Computed values

[the study of a defect (r2SCAN, against HSE06's band edges)] Cd2SnSiP4 (I-4, tetragonal), Ga_{Si}: defect formation energy at mid-gap under the most favorable growth conditions = 0.27 eV, defect formation energy at mid-gap on the lowest-energy site under the most favorable growth conditions = 0.27 eV
[the study of a defect (r2SCAN+rVV10, against HSE06's band edges)] HgBeTe2 (I-42d, tetragonal), Ge_{Te}: defect formation energy at mid-gap under the most favorable growth conditions = 1.52 eV
[the study of a defect (r2SCAN+rVV10, against HSE06's band edges)] Ag2HgGeTe3S (Cm, monoclinic), Ru_{Ag}: defect formation energy at mid-gap under the most favorable growth conditions = 2.33 eV
[the study of a defect (r2SCAN+rVV10, against HSE06's band edges)] Sb3AsS6 (Pmc21, orthorhombic), Pb_{As}: defect formation energy at mid-gap under the most favorable growth conditions = -0.14 eV
[the study of a defect (r2SCAN, against HSE06's band edges)] β-Y2Si2O7 (C2/m), interstitial Se: defect formation energy at mid-gap under the most favorable growth conditions = 4.24 eV, ΔEf of the interstitial (EF at mid-gap, μ of the pure element) = 4.24 eV
[the study of a defect (r2SCAN+rVV10, against HSE06's band edges)] Re3Se7Br7 (P31c, trigonal), As_{Se}: defect formation energy at mid-gap under the most favorable growth conditions = 1.08 eV
[the study of a defect (r2SCAN, against HSE06's band edges)] Cu2CdSnSeS3 (Cm), interstitial Co: defect formation energy at mid-gap under the most favorable growth conditions = 1.76 eV, ΔEf of the interstitial (EF at mid-gap, μ of the pure element) = 1.51 eV
[the study of a defect (r2SCAN, against HSE06's band edges, with one trapped carrier's self-interaction removed)] ordered inverse spinel Zn2TiO4, Mg_{i}: defect formation energy at mid-gap under the most favorable growth conditions = 0.41 eV, ΔEf of the interstitial (EF at mid-gap, μ of the pure element) = -2.53 eV
[the study of a defect (r2SCAN, against HSE06's band edges)] AgCuHgGeTe4 (I-4, tetragonal), Be_{i}: defect formation energy at mid-gap under the most favorable growth conditions = 1.56 eV, ΔEf of the interstitial (EF at mid-gap, μ of the pure element) = 0.77 eV
[the study of a defect (r2SCAN+rVV10, against HSE06's band edges)] Zn(N3)2 (P21/c, monoclinic), C_{N}: defect formation energy at mid-gap under the most favorable growth conditions = 0.16 eV
[the study of a defect (r2SCAN, against HSE06's band edges)] BaSr2O3 (P-3m1, trigonal), O_{i}: defect formation energy at mid-gap under the most favorable growth conditions = 1.25 eV, ΔEf of the interstitial (EF at mid-gap, μ of the pure element) = 0.15 eV
[the study of a defect (r2SCAN, against HSE06's band edges)] Cu3In2GaSe6 (C2, monoclinic), Co_{Cu}: defect formation energy at mid-gap under the most favorable growth conditions = 0.04 eV
[the study of a defect (r2SCAN+rVV10, against HSE06's band edges)] Hg2BeTe3 (Cmc21, orthorhombic), Cu_{Hg}: defect formation energy at mid-gap under the most favorable growth conditions = -0.06 eV, defect formation energy at mid-gap on the lowest-energy site under the most favorable growth conditions = -0.06 eV
[the study of a defect (r2SCAN+rVV10, against HSE06's band edges)] KSO2Br (Pmmn, orthorhombic), Mn_{S}: defect formation energy at mid-gap under the most favorable growth conditions = 3.66 eV
[the study of a defect (r2SCAN, against HSE06's band edges)] Ca2Ge7O16 (P-4b2, tetragonal), O_{i}: defect formation energy at mid-gap under the most favorable growth conditions = 2.87 eV, ΔEf of the interstitial (EF at mid-gap, μ of the pure element) = 1.77 eV
[the study of a defect (r2SCAN, against HSE06's band edges)] ZrTaN3 (Pnma, orthorhombic), Al_{Zr}: defect formation energy at mid-gap under the most favorable growth conditions = 2.92 eV, defect formation energy at mid-gap on the lowest-energy site under the most favorable growth conditions = 2.92 eV